Computed values

We ran r²SCAN+D3(BJ) on AlGaPAs (I212121) (remark: doubtful: it includes the strain energy of another functional's geometry) and found that its energy of mixing ΔE_mix (reference states: Al2PAs and Ga2PAs, both in space group P-4m2) is 3.103 meV per atom.